DFT results

| crystal | space group | system | theory | remark | result |
|---|---|---|---|---|---|
| sodium–lanthanum neutral-atom pair in isolation | - | pair potential normalized to the Coulomb repulsion of the bare nuclei, lowest electronic state obtained | scalar-relativistic r²SCAN | not checked against measurements; r2SCAN's free La atom has a configuration that isn't the lowest in CCSD(T) | screening function (0.9 Å apart) 0.0156; screening function (1 Å apart) 0.0115; screening function (1.1 Å apart) 0.00874; screening function (1.2 Å apart) 0.00683; screening function (1.3 Å apart) 0.00539; screening function (1.4 Å apart) 0.00424 |
| the reaction AlI3* → AlI2* + I* on Cu(111) | - | - | rev-vdW-DF2 | it probably has a faster way to split | Al-I distance in the transition state (breaking bond) 3.50 Å; magnitude of the transition state's imaginary frequency (rigid slab) 62 cm-1; net Bader charge on the adsorbate in the transition state 0.15 e; zero-point correction to the forward barrier -0.01 eV |
| a-InGaZnO4 obtained at a quenching rate of 270 K ps⁻¹ | - | Zn atom (neighbours O at 1.88, 1.95 and 2.05 Å; H at 1.75 Å; nearest metal Zn at 2.62 Å; 1.75 Å from the defect) at an O vacancy holding two H (charge 0; as two H on metals; the missing O was bonded to 1 In, 1 Ga and 2 Zn; nearest metals Ga at 1.8 Å, Zn at 2.0 Å, In at 2.2 Å, Zn at 2.3 Å and In at 3.6 Å) | LAK ΔSCF on r²SCAN geometries | not checked against measurements; a learned potential made the glass | core-level Zn 2p binding-energy shift (relative to its element's mean in the defect-free film) 0.17 eV |
| Ti-substituted Al site in an a-Al2O3 stack with Mo(110) electrodes on both sides and 6.2 more O per square nanometre | - | interface 1, 2.3 Å from the electrode's outermost plane, site with 5 O neighbours, 8.9×10¹³ per cm² | HSE06 | one site in one model; includes another atom's leaving its site; includes a wider rearrangement of the stack; a hybrid's energy for a metal is a doubtful reference; not checked against measurements | formation energy at the electrode's Fermi level (against hcp Ti and fcc Al) -0.35 eV |
| dissociation step CHCHC(ad) → CHC(ad) + CH(ad) on Co/Si-terminated CoSi(100) precovered with 16.2 × 10¹⁴ Si atoms/cm² | - | periodic surface cell of 1.17 square nanometres | RPBE//rev-vdW-DF2 | the surface itself rearranges; the layer rearranges into a lower form than its reference; the layer is metastable; only an estimate, as no saddle converged | activation barrier from the adsorbed reactant 1.63 eV; reverse activation barrier from the separately adsorbed products 2.20 eV; energy of the transition state less that on the clean surface, both relative to the gas -1.11 eV |
| diamond-cubic Ge | Fd-3m | Si on Ge's site next to interstitial F, at the measured lattice, charge -1, atom: Si with 1 F at 1.79 Å and 4 Ge at 2.41 to 2.54 Å, part of the defect | r²SCAN ΔSCF | such values missed their lab check; one k-point can split like atoms by about 0.3 eV; the frozen core may make Si's shifts 10 to 20% too large | core-level Si 2p binding-energy shift (relative to Si on Ge's site at charge 0) 0.16 eV; initial-state part of the Si 2p shift (relative to Si on Ge's site at charge 0) 0.06 eV; final-state (screening) part of the Si 2p shift (relative to Si on Ge's site at charge 0) 0.10 eV |
| monoclinic HfO2 | P21/c | Sc on Hf's site, in its lowest form at each charge | r2SCAN | not checked against measurements | lowest principal value of the elastic dipole (positive if it expands the crystal) (charge -1, Fermi level at the valence band top) -1.0 eV; middle principal value of the elastic dipole (positive if it expands the crystal) (charge -1, Fermi level at the valence band top) -0.5 eV; highest principal value of the elastic dipole (positive if it expands the crystal) (charge -1, Fermi level at the valence band top) 3.8 eV |
| layer-doped Pca21 ZrO2 (La cation fraction 6.25%, adjacent cation planes parallel to the ab plane filled in succession, charge compensated by vacancies on 1.56% of the O sublattice) | - | mechanically free, Zr30La2O63 cell, monodomain, long axis as 1, polarization as 3, sign of P taken from the fluorite reference | LDA | not checked against measurements | elastic constant C11 369 GPa; elastic constant C22 355 GPa; elastic constant C33 330 GPa; elastic constant C23 110 GPa; elastic constant C13 125 GPa; elastic constant C12 157 GPa |